Simulation summary

Calculations on a gain peak (mostly the Si-H stretch of SiH bonded to Ge and two Si) in the infrared difference spectrum (after less before, reacting groups only, field normal to the surface, 20 cm-1 line width) of the step SiH2Cl* → SiH* + HCl(g) (at two bonded surface atoms (Ge-SiH2Cl and Ge-H)) on Si(110) covered with hydrogen except at the reacting site (cell covering 1.3 square nanometres) with r2SCAN+rVV10 (remark: not checked against measurements; this method's intensities are noisy on Si and Ge, and weak ones by twofold or more; the product may have lower forms) yield an increase in I_IR per cell, reported as one line of the same peak amplitude of 4.9 km/mol.

With r2SCAN+rVV10, we obtain for a gain peak (mostly the symmetric C-H stretch of CH3 bonded to Si) in the infrared difference spectrum (after less before, reacting groups only, field normal to the surface, 20 cm-1 line width) of the step N-H* + SiMe2(NMe2)2 → N-SiMe2(NMe2)* + HNMe2 on β-Si3N4(0001) functionalized with NH2 at 6.0/nm² and NH at 6.0/nm² (cell covering 1.5 square nanometres) (remark: not checked against measurements; the product may have lower forms) an increase in I_IR per cell, reported as one line of the same peak amplitude of 8.5 km/mol.

With r2SCAN+rVV10, we obtain for a gain peak (mostly the O-H stretch of OH bonded to Hf and Si) in the infrared difference spectrum (after less before, reacting groups only, field normal to the surface, 20 cm-1 line width) of the step Hf-O-H* + SiCl4 → Hf-O-SiCl3* + HCl (earlier: HfCl4 binds at O-H and loses Cl as HCl, then H2O replaces the grafted group's Cl with OH, releasing HCl (three times)) on SiO2(101) (α-cristobalite, 4.9 single silanols/nm²) (cell covering 1.6 square nanometres) (remark: not checked against measurements; the product may have lower forms) an increase in I_IR per cell, reported as one line of the same peak amplitude of 6.0 km/mol.